Calculated properties

Q: What does PBEsol give for B at the (21-31) twin GB in Ru (hcp) (1.07 solute atoms per nm²) (remark: the same calculation in r2SCAN missed its lab check)?
A: The segregation energy at the most stable site, relative to the most stable site in bulk Ru (negative = bound) is -2.46 eV.